Computed values

[LDA] BSe, sheet, two layers, turned 180°, Se over a hollow: ionization potential = 5.6 eV